Calculated properties

- B4Co2La2Rh3 in Fmmm, orthorhombic, neutral rhodium on the lanthanum site, 33-atom cell: HISS density of states within about 0.4 eV of the Fermi level 0.190 states/eV per atom
- MgPd3In3 in R-3m, neutral In vacancy, 28-atom cell: PBEsol density of states within about 0.4 eV of the Fermi level 0.404 states/eV per atom
- β-cristobalite O2Si in I-42d, tetragonal: MACE-MPA-0 (machine-learned potential) bulk modulus 25 GPa [experiment: O2Si (amorphous, fused silica): bulk modulus 37 GPa (approximate value)]
- CaN3Ti2(010) slab in Immm, orthorhombic, 8.3 Å film: r²SCAN mean distance to the nearest neighbour 2.046 Å, distance between the film's outermost nuclei 6.348 Å, shortest distance between two atoms 1.892 Å